With r2SCAN, we obtain for Mg2HgSeS2 in Cmc21 an optical dielectric constant calculated with r2SCAN of 5.09.
Calculations on zinc-blende BePo in F-43m with r2SCAN yield an E_f of -0.12 eV per atom.